| crystal | case | functional | remark | peak total electron-impact ionization cross section [Å²] | electron energy at the peak of the ionization cross section [eV] |
|---|---|---|---|---|---|
| gaseous Rh(acac)3 | name: tris(acetylacetonato)rhodium | binary-encounter-Bethe (BEB) theory on Hartree-Fock orbitals with an ωB97M-V threshold | not checked against measurements; Hartree-Fock's electronic state may differ from DFT's | 46.4 | 84 |